Compound & Symmetry & Method & Result \\
\hline
RuIrGa2 & Fm-3m & r²SCAN & ω$_p$ 6.75 eV; RMS Fermi velocity 10.1 ×10⁵ m/s; ρ$_0$ × λ 10.9 ×10⁻¹⁶ Ω m² \\
AgPdSe$_2$ & R$\bar{3}$m & r²SCAN & ω$_p$ 4.96 eV; RMS Fermi velocity 6.44 ×10⁵ m/s; ρ$_0$ × λ 14.0 ×10⁻¹⁶ Ω m²; smallest intraband plasma frequency 4.26 eV; largest principal plasma frequency 5.27 eV; ρ × λ (best axis) 12.5 ×10⁻¹⁶ Ω m² \\
Ca$_3$PdCu$_8$ & R3m & r²SCAN & ω$_p$ 4.08 eV; RMS Fermi velocity 5.01 ×10⁵ m/s; ρ$_0$ × λ 16.7 ×10⁻¹⁶ Ω m²; smallest intraband plasma frequency 3.84 eV; largest principal plasma frequency 4.20 eV; ρ × λ (best axis) 15.1 ×10⁻¹⁶ Ω m² \\
Sr$_2$Ni$_9$Ga & Cmmm & r²SCAN & ω$_p$ 3.28 eV; RMS Fermi velocity 2.84 ×10⁵ m/s; ρ$_0$ × λ 15.1 ×10⁻¹⁶ Ω m²; smallest intraband plasma frequency 3.11 eV; largest principal plasma frequency 3.48 eV; ρ × λ (best axis) 13.1 ×10⁻¹⁶ Ω m² \\